First-principles data

crystal & symmetry & functional & formation energy from the elements [eV/atom] & experiment \\
\hline
MgAlO5P & C2/m & DFT-r2SCAN & -2.92 & MgAlO5P (phase not stated): formation enthalpy = -2394 kJ/mol \\
ZnTl2SiTe4 & I-42m & r²SCAN+rVV10 & -0.34 & - \\
dicesium sodium hexacyanocobaltate & Fm-3m & r²SCAN+rVV10 & -0.24 & - \\
Cu2Mg2AsP & P2_1/m & DFT-r2SCAN & -0.47 & - \\
LuHO & F-43m & DFT-r2SCAN & -2.46 & - \\
CsH4IF4 & I-4m2 & DFT-PBE & -1.57 & - \\
KSrTiRuO6 & F-43m & r²SCAN+rVV10 & -2.50 & - \\
AuYbSrAs & F-43m & DFT-PBE & -0.93 & - \\
Ba3TeO4Cl2 & Amm2 & DFT-r2SCAN & -2.53 & - \\
NaClO2 & C2/c & DFT-r2SCAN & -0.72 & formation enthalpy = -307.02 kJ/mol (298 K) \\
Be2SeS & I-42d & HSEsol & -1.08 & - \\
ReOs6 & P63/m & DFT-r2SCAN & -0.05 & - \\